Simulation summary

orthorhombic BPt$_{2}$ (Pnma, #62); r²SCAN; colour CIELAB (L*): 76; colour CIELAB (a*): 0.00; colour CIELAB (b*): 2; colour CIELAB (C*): 2
YMnGe3 (P63/mmc); r²SCAN; net moment: 0.6 μB/atom
monoclinic GeSTe$_{2}$Y$_{4}$ (P2/m, #10); r2SCAN+rVV10; electrons per atom (filled shells, Y 4d): 2.1; band centre from the Fermi level (filled shells, Y 4d): -3.26 eV; electrons per atom (filled shells, Ge 4s): 1.3; band centre from the Fermi level (filled shells, Ge 4s): -8.60 eV; electrons per atom (filled shells, Ge 4p): 3.3; band centre from the Fermi level (filled shells, Ge 4p): -2.12 eV
hexagonal Mg$_{3}$NiPt$_{2}$Y$_{3}$ (P-62m, #189); r²SCAN; width of hyperbolic range: 0.00 eV; mean interband ε2 from 800 to 2500 nm: 40
K2Fe2NpO6 (Cm); r2SCAN+U; sizes of spin moments (with spin-orbit coupling, Fe): 3.46 μB; sizes of spin moments (with spin-orbit coupling, Np): 0.99 μB
monoclinic Bi$_{6}$PdRh (C2/m, #12); r2SCAN+rVV10; volume: 29 Å³/atom
Au9Sn (C2/m); r²SCAN; resistivity times mean free path along worst axis: 13.5 ×10⁻¹⁶ Ω m²
monoclinic Ag$_{2}$Au$_{2}$Zn (C2/c, #15); r²SCAN; reflectance (450 nm): 73 %; reflectance (550 nm): 86 %; reflectance (633 nm): 89 %; reflectance (650 nm): 89 %